- strontium cadmium bismuth hydride (SrCdBiH) [P4/nmm, No. 129]: M08-SO (remark: doubtful) RI at 589 nm 2.987
- intermetallic Ti₄Mn₃Rh [P4/mmm, No. 123]: r2SCAN (remark: doubtful: two programs disagree under PBEsol) RI at 589 nm 4.664, extinction coefficient κ (λ = 589 nm) 3.266
- rubidium copper gold carbide (Rb₂CuAuC₄) [P4/mmm, No. 123], 1 + 1 superlattice: r2SCAN (remark: doubtful: two programs disagree under PBEsol) RI at 589 nm 2.462, extinction coefficient κ (λ = 589 nm) 0.014
- Ag5Pd5Sn2 [Pmmm], 1 + 1 superlattice: LAK (remark: doubtful) RI at 589 nm 1.855
- TiGeO₄ [Cmmm, No. 65], 1 + 1 superlattice: PBEsol (remark: doubtful: two programs disagree under PBEsol) RI at 589 nm 2.632, extinction coefficient κ (λ = 193 nm) 1.033
- SnWO4 [I41md]: PBEsol RI at 589 nm 0.945, RI at 193 nm 1.531, extinction coefficient κ (λ = 193 nm) 0.972